LDA predicts that MgZn2O3 (Ama2, no. 40) (remark: doubtful: it includes the strain energy of another functional's geometry) has an energy of mixing from MgO and ZnO in the Pm-3n structure of -5.395 meV/atom.